Calculated properties

1. (2×1) dimer reconstruction of silicon (100) bearing one chemisorbed hydrogen atom on each dimer atom, reaction Si-H* + GeBr4 → Si-GeBr3* + HBr (ligand exchange on a hydrogen-ended surface), A_cell = 1.18 nm²: HSE06-D3(BJ)//r²SCAN+rVV10 with a ωB97M-V cluster correction (remark: not checked against measurements) adsorption energy E_ads of the reactant (negative = exothermic) -0.57 eV, reaction energy from separated reactants to separated products -0.37 eV, reaction energy from isolated reactants to adsorbed products (before desorption) -0.56 eV, energy change on desorption of the product molecule (adsorbed → gas) 0.18 eV
2. amorphous SiO2 with 4.1 OH/nm², band of the rock of CH3 bonded to C (mixed with the C-C stretch of CH3 bonded to C; the 2nd highest in wavenumber of 3 such; one mode per cell) at the reacting site after the step O-H* + SiMe3(OEt) → O-SiMe2(OEt)* + CH4, 1.5 nm² per periodic cell: PBEsol (remark: not checked against measurements; one small patch, and a learned potential made the glass; the product may have lower forms) IR intensity per cell with the field normal to the surface 35 km/mol
3. reaction H2* + I* → HI* + H* on Al/Cu-terminated η2-CuAl(001) (axes b < c < a): RPBE//rev-vdW-DF2 activation barrier with respect to the separately adsorbed reactants 1.47 eV
4. solid Ba(C11H21N2)2 (C11H21N2 has SMILES CC(=CC(C)=NC(C)C)[N-]C(C)C), molecular crystal, C2/c symmetry, primitive-cell Z = 2, hypothetical structure with the Sr analogue as template: r²SCAN+rVV10//rev-vdW-DF2 (remark: the same calculation in rev-vdW-DF2 missed its lab check on differences between like compounds) enthalpy of sublimation at 298 K 151.9 kJ/mol
5. monoclinic hafnium oxide (space group P2_1/c), nearest-neighbor Cu_{i}–Y_{Hf} pair, charge -1, spin 1/2, about C1 symmetry, nucleus: Hf with 7 O at 2.02 to 2.32 Å and 1 Cu at 2.57 Å, 2.57 Å from the atom with the most spin: HSE06 (remark: hardly checked against measurements for such a metal; this charge is never the stable one; the orbital term is left out, and may be large; the isotropic part lacks core polarization) ¹⁷⁷Hf isotropic hyperfine parameter a_iso 28.5 MHz, ¹⁷⁷Hf dipolar HFC A_dip (A∥ = A_iso + 2A_dip) 7.54 MHz
6. amorphous-phase As2Se3, reaction Se-Se + HCl → Se-Cl + H-Se of one molecule with one Se-Se bond, at one 2.35 Å bond picked for a low transition state and for a low product, with the attacked Se bonded to 1 Se and 1 As, and the leaving Se to 1 Se and 1 As at an angle of 92° to the bond: r²SCAN+rVV10 (remark: this method missed its lab check on reaction energies; a learned potential made the glass) Gibbs free energy of reaction at 25 °C with each gas at 1 bar 0.69 eV, Gibbs free energy of reaction at 400 °C with each gas at 1 bar 1.18 eV, Gibbs free energy of reaction at 900 °C with each gas at 1 bar 1.80 eV
7. hydroxylated anatase TiO2(001) at a terminal OH coverage of 4.7 nm⁻², Ti atom (in I2Ti; bonded to 2 I, and to 2 O of the surface) of the adsorbed product of the step O-H* + O-TiI3* → (O)2TiI2* + HI (earlier: TiI4 binds at O-H and loses I as HI), adsorbate coverage of 0.78 per nm²: PBEsol ΔSCF on r²SCAN+rVV10 geometries (remark: its lab check passed, but had no case like this; the real surface's full reconstruction is left out; its calibration, in a metal, may not carry over; the product may have lower forms; less sure for a transition metal in a compound) BE(Ti 2p3/2) relative to E_vac of the surface prior to adsorption (single-line experimental calibration) 462.17 eV
8. monoclinic HfO2(001)/amorphous SiO2 stack, O atom (bonded to 1 Si at 1.59 Å and 1 Hf at 1.98 Å with an angle of 144°; 4.5 Å from the defect's centre; 1.3 Å into the amorphous SiO2 from the interface) at an O vacancy (charge 0; 0.6 Å into the amorphous SiO2 from the interface) in a stack: r²SCAN ΔSCF on HSE06 geometries (remark: atoms' shifts narrowly missed their lab check; one small model of the interface; includes this model's interface dipole) O 1s core-level shift (CLS) referenced to the mean binding energy within the m-HfO2 in the absence of the defect -0.07 eV
9. clean monoclinic ZrO2(-111) surface, surface Zr atom (bonded to 6 O, and to F of the adsorbate; 1.1 Å below the adsorbate-free surface's top heavy atom) beside intact adsorbed XeF2, adsorbate coverage of 0.75 per nm²: r²SCAN on r²SCAN+rVV10 geometries (remark: at best metastable, as a reacted form is lower) Bader atomic charge q(Zr) in the electronic ground state 2.67 e, Bader charge on core-ionised Zr, counting the hole's positive charge 2.71 e
10. amorphous In-Ga-Zn-O (In:Ga:Zn = 1:4:1), O atom (neighbours Ga at 1.83 Å (which has 5 O), Ga at 1.85 Å (5 O), In at 2.35 Å (7 O)), no defects, quench #5: r²SCAN (remark: not checked against measurements; a learned potential made the glass) initial-state O 1s core-level binding energy shift relative to the O average in the defect-free film -0.82 eV
11. amorphous InGaZnO4 with 6.9 OH/nm², band of the Si-O stretch of O bonded to Ga and Si (one mode per cell) at the reacting site before the step O-Si(SiCl3)Cl2* + H2O → O-Si(SiCl3)Cl(OH)* + HCl (earlier: Si2Cl6 binds at O-H and loses Cl as HCl; SiCl3 = trichlorosilyl), 1.2 nm² per periodic cell: rev-vdW-DF2 (remark: such values missed their lab check in r2SCAN+rVV10; one small patch, and a learned potential made the glass) harmonic frequency ω 1001 1/cm
12. clean (100) surface of MgO, N atom (bonded to 2 C and Si, and to Mg of the surface; one of 2 alike) of intact adsorbed SiH2(NEt2)2, adsorbate coverage of 0.57 per nm²: PBEsol ΔSCF on r²SCAN+rVV10 geometries (remark: its lab check passed, but had no case like this) BE(N 1s) relative to E_vac of the surface prior to adsorption (single-line experimental calibration) 402.85 eV
13. a-GaZnO (Ga:Zn = 1:5), O atom (bonded to 1 Ga and 2 Zn; 2.71 Å from the defect) at an O vacancy with one H 2.3 Å away (charge -1; as H on metal; the missing O was bonded to 2 Ga and 1 Zn; the metals nearest to the vacant site are Ga at 1.6 Å, Ga at 1.8 Å, Zn at 2.5 Å, Zn at 2.9 Å and Zn at 3.3 Å): r²SCAN (remark: such values missed their lab check; a learned potential made the glass; metals trap two of the electrons, and in HSE06 such forms are almost never as stable as charge +1) ¹⁷O QCC (C_Q) 5.47 MHz, quadrupolar asymmetry parameter ηQ 0.48
14. InAlP2 in the P-4m2 structure with 3.12% substitution of Al by Cd (3.4×10²⁰ cm⁻³), ordered-alloy model without spin-orbit coupling, periodic arrangement of neutral dopant atoms, undoped bulk r2SCAN cell dimensions: r²SCAN (remark: not checked against measurements) Fermi level depth below the valence band maximum (undoped host, rigid-band approximation, same hole concentration) 0.151 eV, N(EF) of the undoped host with rigid bands at the same hole concentration 4.2e+21 per eV per cm³
15. the aqueous cleavage of the Si-O bond of Si(CH3)(OH)2-OSiH3 (a cluster model of a low-k organosilicate) by H3PO4, 6 further explicit waters, etchant at 1 mol/L, associative path: ωB97M-V/SMD//B3LYP-D4 (remark: this method missed its lab check) Gibbs free energy barrier at 25 °C (largest rise from the reactants or any preceding minimum) 69.5 kJ/mol, common logarithm of the transition-state theory (TST) rate per bond per second in 1 molar etchant at 25 °C 0.6, decimal logarithm of the second-order Eyring rate coefficient per bond in dm³ mol⁻¹ s⁻¹ at 25 °C and infinite dilution 0.6
16. H loss from SiH2Cl2* to give SiHCl2* and H* on the Si-terminated (10-12) facet of TaSi2 already carrying 11.8 Si adatoms per nm², slab cell with a surface area of 1.53 nm²: rev-vdW-DF2 (remark: this method missed its lab check on clean surfaces' barriers; it binds differently on the clean surface) change in apparent activation energy relative to the clean surface, both measured from the gas phase 1.08 eV
17. the reaction HfH(cyclo[CCHCHCHCH])(NH)Cl* → HfH(cyclo[CCHCHCHCH])(NH)* + Cl* on Hf/N-terminated HfN(100): r²SCAN+rVV10//rev-vdW-DF2 (remark: this method puts whole depositions too far uphill) ΔEr (each adsorbed species calculated separately) -0.07 eV
18. vanadium aluminum carbide (V2AlC) (space group P6_3/mmc), Zr diffusing by the vacancy mechanism, on the Al sublattice, in a pair with one Al vacancy: optB86b-vdW on r²SCAN geometries (remark: the same calculation in r2SCAN missed its lab check; an upper bound) activation energy of diffusion at a fixed vacancy concentration 0.79 eV
19. clean (110) surface of InP, Cl atom (bonded to P and In of the surface) of reacted ClF3 (split into Cl (on In and P), 2 × F (on In) and F (on P)), adsorbate coverage of 0.68 per nm²: HSE06 ΔSCF on r²SCAN+rVV10 geometries (remark: its lab check passed, but had no case like this; other products may be lower) BE(Cl 2p3/2) relative to E_vac of the surface prior to adsorption (single-line experimental calibration) 204.85 eV
20. HCHO* → CH2* + O* on Cp-precovered Rh(111) (1.9 Cp/nm²), slab cell with a surface area of 1.57 nm²: optB88-vdW//rev-vdW-DF2 (remark: the same calculation in rev-vdW-DF2 missed its lab check on clean surfaces' barriers) activation energy (Ea) relative to the adsorbed reactant state 1.08 eV, reverse reaction barrier with respect to separately adsorbed products 1.24 eV
21. amorphous In-Ga-Zn-O (In:Ga:Zn = 4:1:1), O atom (bonded to 3 In and 1 Zn; 2.65 Å from the defect) at interstitial H (charge +1; as a hydroxyl; nearest metals In at 2.7 Å, Zn at 2.7 Å, Zn at 2.8 Å, In at 2.8 Å and In at 2.9 Å): HSE06 on r²SCAN geometries (remark: such values missed their lab check; a learned potential made the glass) ¹⁷O QCC (C_Q) 3.46 MHz
22. V_O near the SiO2/polar-face 4H-SiC interface (model 3), 0.7 Å into the amorphous SiO2 from interface 1, the Si face, (0001), of 4H-SiC against SiO2, total charge 0, reaction: among the atoms of Si-Si + H2, a step that breaks H-H and forms Si-H and Si-H: r²SCAN (remark: one path at one site in one model; a more direct path may be much lower; only H's modes are counted; not checked against measurements) zero-point energy of the transition state minus that of the reactant state, with hydrogen 0.048 eV, ΔE_ZPE‡ (forward, D) 0.034 eV, zero-point correction to the reverse barrier with hydrogen -0.105 eV, ZPE correction to the reverse activation energy (D) -0.075 eV, zero-point energy contribution to ΔE of reaction, with hydrogen 0.153 eV, zero-point vibrational energy (ZPVE) correction to the energy of reaction, deuterium case 0.108 eV
23. iridium (Ir) (space group Fm-3m), adsorbed N* on the (111) facet, N in a mid-terrace hcp site on unreconstructed vicinal (332), coordinated to 3 terrace Ir, close-packed B-type steps (triangular microfacet), terrace width 12.5 Å, one N per 8.1 Å of step: PBEsol (remark: converged only to about 0.04 eV) work function change relative to the clean surface 0.03 eV
24. zinc-blende GaSb (space group F-43m), Li on Ga's site: DD-RSH-CAM (remark: a further charge may be stable) upper limit of the stable charge-state range 0.00 e, lowest stable charge state -2 e